DFT results

crystal  case  method  remark  tungsten 4f7/2 electron binding energy below the Fermi level after calibration against a single experimental peak [eV]  E$_B$(W 4f7/2) − E$_B$(substrate W 4f7/2) [eV]  ΔBE_initial(W 4f7/2) vs. substrate peak [eV]  final-state (screening) contribution to the W 4f7/2 binding energy shift from the substrate line [eV]
clean (110) surface of tungsten  surface W atom (bonded to 10 W, and to 2 C and Pt of the adsorbate; 0.1 Å above the adsorbate-free surface's top heavy atom) beside reacted Pt(MeCp)Me3 (split into C8H13Pt (on W) and CH3 (on W)), adsorbed at a surface density of 0.88 × 10¹⁴ per cm²  r2SCAN ΔSCF on r2SCAN+rVV10 geometries  its lab check passed, but had no case like this; other products may be lower  31.40  0.01  0.13  -0.12